crystal; symmetry; system; method; remark; surface energy [J/m²]
As₂BaCoNi (100) surface; I4̄m2; 4.0 Å slab; PBEsol; -; 0.91
MgO₂Zn (112̄0) surface; P3m1; 6.5 Å slab; r2SCAN; -; 1.35
Ga₃InP₄ (112̄0) surface; P3m1; 5.9 Å slab; r2SCAN; doubtful: it includes the strain energy of another functional's geometry; 0.76
GeNi₂Si (100) surface; Pmn2₁; 10.2 Å slab; SevenNet-0 (machine-learned potential); -; 1.26
CdO₄Zn₃ (112̄0) surface; P3m1; 6.7 Å slab; MACE-MPA-0 (machine-learned potential); -; 0.72
BiLiMg (110) surface; F4̄3m; 6.9 Å slab; PBEsol; doubtful: the reference from which the result counts may be unsound; 0.48
PW (112̄0) surface; P6̄m2; 4.8 Å slab; MACE-MPA-0 (machine-learned potential); -; 2.12
PbSe₂Sn (112̄0) surface; R3̄m; 6.4 Å slab; revTPSS; doubtful: it includes the strain energy of another functional's geometry; 0.51